DFT (r2SCAN) run on SrMg4SO4 (space group C2/m, No. 12) (remark: doubtful: the cell and its end members may not have kept one structure) finished: energy of mixing ΔE_mix (reference states: SrMg4S5 and SrMg4O5, both in space group C2/m) = 99.88 meV per atom